formula & symmetry & theory & remark & ΔE_mix vs. P4/mmm V2RhPt and P4/mmm Ti2RhPt [meV atom⁻¹] \\
\hline
orthorhombic Pt2Rh2V3Ti & Fmmm & r2SCAN+SOC & doubtful: it includes the strain energy of another functional's geometry & 18.71 \\